crystal & symmetry & system & method & result & experiment \\
\hline
Ca2ZnP2 & Cmc21, #36 & - & r²SCAN & magnetization M 0.0 μB/atom & - \\
Mg3Ga4Se6S3 & P-3m1 & - & HSE & calculated lowest direct bandgap 1.46 eV & - \\
Sr4Al4Si4H3 & P3m1 & - & r²SCAN & formation energy -0.5 eV per atom & - \\
PdAlO2 & R-3m, #166 & - & GGA-PBEsol & bulk resistivity at room temperature 4 μΩ cm & - \\
TlBiO2 & Pmm2, #25 & - & r²SCAN & atomic volume 21 Å³/atom & - \\
Tl2Zr(BO3)2 & R-3m & - & r²SCAN & atomic volume 14 Å³/atom & - \\
cubic ZnSe & - & - & a fit to the RPA's screening (on r2SCAN's bands) & range-separation parameter of the model dielectric function 1.22 Å⁻¹ & - \\
Na2CoNiGe2 & P-4m2 & - & r²SCAN & density 4.69 g/cm³; formation energy ΔE_cp relative to the most competing phases 13 meV per atom; cohesive energy E_c 3.39 eV per atom; DOS at E_F 0.22 per eV per atom & - \\
NiSb2 & Pa-3, #205 & - & r²SCAN & spectrally averaged (700–1350 nm) volume-normalised absorption of a small nanosphere in water 2.5 μm² per μm³; spectrally averaged (400–700 nm) volume-normalised absorption of a small nanosphere in water 8.6 μm² per μm³ & - \\
PtGeTe & Pca21, #29 & - & r2SCAN+D4 & magnetization M 0.0 μB/atom & - \\
Zr5AlSb3 & P63/mcm, #193 & - & r²SCAN & formation energy -0.8 eV per atom & - \\
ZrNbC2 & R-3m, #166 & - & GGA-PBEsol & formation energy -0.8 eV per atom & - \\
Na5S2Br & P3m1 & - & HSE & calculated lowest direct bandgap 3.07 eV & - \\
La6TeO12 & R-3, #148 & - & r²SCAN & density 6.23 g/cm³; cohesive energy E_c 6.43 eV per atom & - \\
SrPd9Bi2P3 & P63/mmc, #194 & - & r²SCAN & atomic volume 19 Å³/atom & - \\
Lu2NiSn6 & Cmmm, #65 & - & r2SCAN+rVV10 & magnetization M 0.0 μB/atom & - \\
gamma-AlO(OH) & Cmc21, #36 & - & r2SCAN+D4 & density 3.15 g/cm³; formation energy ΔE_cp relative to the most competing phases 12 meV per atom & AlO(OH) (diaspore, Pnma): density 3.4 g/cm³ \\
Cs2LiVCl6 & Fm-3m, #225 & - & r2SCAN+rVV10 & density 3.52 g/cm³; formation energy ΔE_cp relative to the most competing phases 23 meV per atom; cohesive energy E_c 3.71 eV per atom & - \\
rock-salt ZnO & Fm-3m & - & r²SCAN & highest hole effective mass in any crystal direction 0.95 m0; separation ΔE between the top valence band and the next lower band at the hole band edge 0.00 eV; minimum energy separation to the next conduction band for states near the CBM 5.00 eV; minimum splitting between the top two valence bands near the VBM 0.00 eV & ZnO (P63mc): hole mass 0.59 m_e (overall value) \\
Na2Ba2UO2S4 & P-1 & - & r²SCAN & electronic dielectric constant 4.71; minimum optical vibrational frequency 65 cm-1; highest Γ-point phonon frequency including LO–TO splitting 727 cm-1; vibrational frequency of sodium moving in phase with its own copies 157 cm-1 & - \\
LiTi2S4 & C2/m, #12 & - & isotropic Eliashberg theory in PBEsol & superconducting critical temperature T_c from the isotropic Eliashberg equations 0.3 K & - \\
Dy2AuAl6Si4 & R-3m, #166 & - & GGA-PBEsol & fully quasi-harmonic average linear thermal expansivity at 300 K using the PBEsol functional 10.2 ×10⁻⁶ K⁻¹; fraction of the positive thermal expansion canceled by negative-Grüneisen modes at 300 K (PBEsol) 0.0 % & - \\
CsGaTeSe & C2/m, #12 & - & r2SCAN+rVV10 & formation energy -1.0 eV per atom & - \\
CaZnPH & P3m1, #156 & - & a calculation of effective masses (r2SCAN on HSE06's structure, without spin-orbit coupling) & r2SCAN-calculated average m_h* 0.45 m0; electron density-of-states effective mass 1.32 m0; m*_e along the lightest axis 0.38 m0; maximum directional electron effective mass 0.93 m0; vertical energy gap from the conduction band edge to the next band up 1.49 eV; m*_DOS,h 0.43 m0 & - \\
NbO2F & P4/mmm, #123 & - & r²SCAN & formation energy -2.9 eV per atom & - \\
ZrTiGeH & I4/mmm & - & r²SCAN & magnetization M 0.0 μB/atom & - \\
BaAl3Sn & I4mm, #107 & wavelength: 633, thickness: 10 & GGA-PBEsol & lowest of the three principal plasma energies 2.83 eV; reflectivity R(λ = 633 nm) 63 %; plasmonic quality factor −ε_1/ε_2 at 633 nm 0.09; L* colour parameter 84; redness (a*) 0.00; color coordinate b* -1 & - \\
K2Mg2(SO4)3 & P213, #198 & - & r²SCAN & formation energy -2.1 eV per atom & - \\
Ac2Rh3Zn & R-3m, #166 & - & GGA-PBE & magnetization M 0.0 μB/atom & - \\
Sr3Ag2Te2 & R-3m, #166 & - & GGA-PBE & formation energy -1.1 eV per atom & - \\
Li3MgZrN3 & R3m & - & r²SCAN & atomic volume 10 Å³/atom & - \\
BiThO3(IO3) & Pca21, #29 & - & HSE & calculated band gap E_g 3.6 eV & - \\